DFT results

amorphous As19Si18Sb5Se58 / r2SCAN+rVV10 (remark: a learned potential made the glass) / density: 3.91 g/cm³
amorphous germanium-tellurium-selenium-sulfur (40 at.% Ge, 21 at.% Te, 18 at.% Se and 21 at.% S) / r2SCAN+rVV10 (remark: a learned potential made the glass) / density: 4.492 g/cm³ / Young's modulus: 25.302 GPa / mean coordination: 2.800 / mean bond length: 2.456 Å / formation energy: -0.117 eV/atom
amorphous Ge46Zn34Ti20 oxide / r2SCAN+rVV10 (remark: a learned potential made the glass) / density: 4.642 g/cm³ / Young's modulus: 87.515 GPa / mean coordination of the cations: 4.655 / mean bond length: 1.892 Å / formation energy: -2.049 eV/atom
amorphous Fe68Si18B14 / r2SCAN (remark: a learned potential made the glass) / density: 6.80 g/cm³